Computed values

PBEsol ΔSCF on r²SCAN+rVV10 geometries predicts that a surface Hf atom (bonded to 6 O, and to N of the adsorbate; 3.1 Å below the adsorbate-free surface's top heavy atom) beside the adsorbed product of the step O-H* + O-Hf(NMe2)3* → (O)2Hf(NMe2)2* + HNMe2 (earlier: Hf(NMe2)4 binds at O-H and loses NMe2 as HNMe2) on amorphous HfO2 with 6.7 OH per nm² (coverage 0.84 per nm²) (remark: its lab check passed, but had no case like this; one small patch, and a learned potential made the glass; its calibration, in a metal, may not carry over; the product may have lower forms; less sure for a transition metal in a compound) has a binding energy E_b of the hafnium 4f7/2 level with respect to the vacuum level of the surface without adsorbates (calibrated to one measured line) of 20.30 eV. r²SCAN ΔSCF on r²SCAN+rVV10 geometries predicts that a Hf atom (in C4H13HfN2O; bonded to 2 N and O, and to 2 O of the surface) of the adsorbed product of the step O-Hf(NMe2)3* + H2O → O-Hf(NMe2)2(OH)* + HNMe2 (earlier: Hf(NMe2)4 binds at O-H and loses NMe2 as HNMe2) on surface-hydroxylated m-ZrO₂(1̄11) (4.5 OH_br/nm²) (adsorbed at an areal density of 0.75/nm²) (remark: its lab check passed, but had no case like this; its calibration, in a metal, may not carry over; the product may have lower forms; less sure for a transition metal in a compound) has a binding energy E_b of the hafnium 4f7/2 level with respect to the vacuum level of the surface without adsorbates (calibrated to one measured line) of 20.36 eV.